First-principles data

orthorhombic ZrNiGe (#62), under uniaxial strain of +1% in the [100] direction; mBEEF; calculated band gap 0.0 eV
tetragonal MgLi₂SiS₄ (#121); PBEsol; volume 20 Å³/atom
Pb2Te5 (C2/m), on the lattice of Sn2Te5; HSE06; calculated band gap 0.6 eV
Cs4WO5 (I4); HSE06; mean electron mass 0.53 m_e
MgZrPdZn (F-43m); PBEsol; energy of formation -0.5 eV/atom
CaIrO3-type Fe₂O₃; r2SCAN; lattice constant a 2.833 Å; lattice constant b 9.407 Å; lattice constant c 7.202 Å; density 5.526 g/cm³; mean distance to the nearest neighbour 2.006 Å; shortest distance from O to its first shell of neighbours 2.002 Å; vs observed: Fe2O3 (R-3c): density = 5.3 g/cm³ (native mineral)
TaW6Nb (P4/mmm); HSE06; calculated band gap 0.0 eV
tetragonal La₂RhPt₃Sn₄ (#115), external pressure of 6 GPa; PBEsol; density of states within about 0.2 eV of the Fermi level 0.632 states/eV per atom
Sr2TeCl2 (R-3m); r2SCAN+rVV10; calculated band gap 3.1 eV
orthorhombic ordered Ge₀.₅Si₀.₅O₂ (#43), +3% strain along the [001] axis, no transverse cell relaxation; vdW-DF-cx; hole mass (harmonic mean over directions) 2.304 m_e; energy relative to the unstrained cell 4.959 meV/atom; uniaxial stress, positive in tension 3.519 GPa
K3MnCl5 (I4/mcm), spins ferromagnetic; r2SCAN; volume 28 Å³/atom
La2Ru2CPb2 (C2/m); AM05; density of states within about 0.2 eV of the Fermi level 0.589 states/eV per atom